DFT results

Q: What does DFT-PBEsol give for La2GaAl5 in Amm2?
A: The heat of formation is -0.48 eV per atom.

Q: What does PBEsol+DMFT give for an arsenic atom occupying a silicon lattice site in SrRh2SiGe in Cmme (sublattice concentration 1/6)?
A: The max. long-lived d moment (PM state) is 0.072 μB and the largest instantaneous d-electron local moment is 1.145 μB.